Simulation summary

r2SCAN run on Si-terminated C40 VSi2(10-10) with a flat, clean surface, cut with its top layer 0.64 Å above the next (Si) layer, termination variant 1, primitive surface cell (remark: not checked against measurements) finished: fraction of electrons undergoing interband reflection = 0.17